Computed values

KSrGeO3F (space group P-6m2) / GGA-PBEsol (remark: without LO-TO splitting) / top zone-centre optical mode 833 1/cm
FeCo5Ga2 (space group I4/mmm) / r²SCAN / V/N 11.7 Å3/atom
CsPbInBr5Cl (space group P1), external pressure of 3 GPa / AM05 / reciprocal of the direction-averaged inverse hole effective mass 1.294 mₑ
C28H16N2 (space group C2/c) / r²SCAN+D4 / calculated energy band gap 1.62 eV
C5H5N3O (space group P-1) / rVV10 / me* 2.11 mₑ
Y2ScAlN4 (space group C2/m) / mTASK / me* 0.31 mₑ
RuPtCuAl (space group F-43m) / GGA-PBEsol (remark: doubtful) / DOS spin polarization near EF -4.48 % / maximum atom-resolved spin moment 0.179 μ_B
8H-SiC (space group P63mc), +1.8% shear strain between [11-20] and [1-100] / r²SCAN / optical transition energy (median) 8.005 eV / energy relative to the unstrained structure 2.162 meV per atom / shear stress τ 3.720 GPa
Ti3Cu2Ga3 (space group P-62m) / optB88-vdW / DOS within ~0.2 eV of EF 0.792 states/eV per atom
Mg2AlO4 (space group I4/mmm) / r²SCAN+D3(BJ) (remark: doubtful: it includes the strain energy of another functional's geometry) / formation energy from the elements -2.57 eV per atom
TiBiO3 (space group R-3c) / MACE-MPA-0 (machine-learned potential) (remark: without LO-TO splitting) / top zone-centre optical mode 522 1/cm
ZrHf2GeO8 (space group Cm) / r²SCAN / mean bond length between the Hf site and its 6 nearest neighbours 2.059 Å
B7P3As2Sb2 (space group R3m) / HSE / calculated direct gap Eg,dir 1.885 eV
MoPt5Cu4 (space group P4/mmm) / r²SCAN / DOS within ~0.2 eV of EF 0.696 states/eV per atom
SrCaB4C4 (space group P4/nbm) / HSE / V/N 11.2 Å3/atom
MgBi2N (space group P6_3/mmc) / r²SCAN / V/N 22.0 Å3/atom